First-principles data

compound; symmetry; case; functional; remark; result; measured
MgZnO2; P-6m2; +1.6% uniaxial strain along [0001], other dimensions held; revPBE+D3(BJ); without LO-TO splitting; highest zone-center phonon frequency 523 cm-1; -
Ga3AlP2As2; No. 8; -0.75% uniaxial deformation along [001]; DFT-PBE; -; volume 22.1 Å³/atom; -
Ga3YN4; No. 8; -; DFT-PBE; -; "lowest optical phonon at the zone centre (negative if imaginary) 102.8 cm⁻¹; mean electronic relative permittivity 6.798; long-wavelength refractive index (mean over directions) 2.607"; -
Pt2NiCu9; No. 123; -; DFT-PBEsol; -; volume 11.9 Å³/atom; -
W3MoSe7Te; No. 156; -; DFT-r2SCAN; -; calculated band gap 0.83 eV; -
KBiTi2O6; Amm2; -; DFT-r2SCAN; doubtful: it includes the strain energy of another functional's geometry; formation energy -2.69 eV/atom; -
PbZnSSe; No. 123; under 4 GPa pressure; DFT-PBEsol; -; volume 21.1 Å³/atom; -
Pd3CuSn2; No. 71; -; PET-OMAD-S (machine-learned potential); without LO-TO splitting; highest zone-center phonon frequency 196 cm-1; -
Mo2CoNiSi2; No. 166; +2% (0001) biaxial strain, out-of-plane dimension fixed; DFT-PBEsol; -; "mean distance to the nearest neighbour 2.381 Å; shortest distance from Co to its first shell of neighbours 2.399 Å; longest distance from Co to its first shell of neighbours 2.459 Å"; -
LaBa2NbO6; P4/mmm; -; SevenNet-l3i5 (machine-learned potential); -; formation energy -2.78 eV/atom; -
Nb2ZrCN2; I4/mmm; -; PET-OMat-S (machine-learned potential); -; lowest optical phonon at the zone centre (negative if imaginary) 139.4 cm⁻¹; -
HfSiO4; No. 65; uniaxial [001] strain of +1.5%, laterally clamped; HSE06@PBE; -; calculated band gap 3.70 eV; unstrained HfSiO4 (amorphous): band gap 6.0 eV
InAlAsSb; R3m; on the lattice of InGaAsSb; PET-MAD-S 1.6 (machine-learned potential); -; "elastic constant C44 21.37 GPa; Poisson's ratio (Hill average) 0.300; longitudinal speed of sound in a polycrystal 4.223 km/s; transverse speed of sound in a polycrystal 2.259 km/s; elastic Debye temperature 245.5 K"; -
ordered Ge0.7Si0.3; No. 160; biaxially strained by -0.8% in the (10-10) plane; Tersoff (force field); -; volume 21.5 Å³/atom; -
CaCo2Se4; Fd-3m; -; DFT-r2SCAN; -; mean electron effective mass 0.47 m_e; -
ilmenite CoSnO3; No. 148; -; PBE+U; -; "lattice constant a 5.358 Å; lattice constant c 14.22 Å"; -